DFT results

Compound	Space group	System	Theory	Remark	Result
titanium silicide (TiSi2)	#70	substitutional Be impurity at the Ti site (Be_Ti)	PBEsol on r2SCAN geometries	not checked against measurements	solution energy of Be relative to bulk Be and bulk Ti 3.82 eV
Ir interstitial in hydrogenated amorphous silicon (a-Si:H, 10 at.% H)	-	defect charge 0, energetically preferred site of each cell, arithmetic mean over cells	DFT (r2SCAN)	not checked against measurements; a learned potential made the glass; an electronic state is unsure; the glass settled further in some cells	solution energy relative to bulk Ir -1.18 eV; formation energy with μ_Ir set to the energy of an isolated Ir atom -8.28 eV
intermetallic NbAl3	#139	substitutional Rh impurity at the Al site (Rh_Al), lowest-energy inequivalent site	DFT (r2SCAN)	not checked against measurements	solution energy of Rh relative to bulk Rh and bulk Al 0.18 eV
interstitial Mg atom in hydrogenated amorphous carbon (a-C:H) containing 36 at.% H	-	q = +1, EF = Eg/2 above the VBM, average of the lowest-energy sites of all cells	r2SCAN+rVV10 on r2SCAN geometries	not checked against measurements; the glass is a bond-switching model; charge or spin leaves the guest in some cells	solution energy relative to bulk Mg 1.49 eV; formation energy with μ_Mg set to the energy of an isolated Mg atom -0.33 eV
tantalum nitride (TaN)	#187	substitutional Os impurity at the Ta site (Os_Ta), chemical potentials bounded by the elemental phases or spontaneous vacancy formation, competing compounds not considered	PBEsol on r2SCAN geometries	not checked against measurements	defect formation energy of dissolved Os, Ta-rich chemical potentials, bulk Os reference 4.75 eV; defect formation energy of dissolved Os, N-rich chemical potentials, bulk Os reference 2.08 eV
niobium silicide (NbSi2)	#180	substitutional K impurity at the Nb site (K_Nb), chemical potentials bounded by the elemental phases or spontaneous vacancy formation, competing compounds not considered	RPBE on r2SCAN geometries	not checked against measurements	defect formation energy of dissolved K, Nb-rich chemical potentials, bulk K reference 7.17 eV; defect formation energy of dissolved K, Si-rich chemical potentials, bulk K reference 5.59 eV
nickel silicide (Ni3Si)	#221	substitutional Os impurity at the Ni site (Os_Ni), chemical potentials bounded by the elemental phases or spontaneous vacancy formation, competing compounds not considered	optB86b-vdW on r2SCAN geometries	not checked against measurements	defect formation energy of dissolved Os, Ni-rich chemical potentials, bulk Os reference 1.32 eV; defect formation energy of dissolved Os, Si-rich chemical potentials, bulk Os reference 0.71 eV
hafnium boride (HfB2)	#191	substitutional Mn impurity at the B site (Mn_B)	PBEsol on r2SCAN geometries	not checked against measurements; may not be converged with the cell's size	solution energy of Mn relative to bulk Mn and bulk B 5.14 eV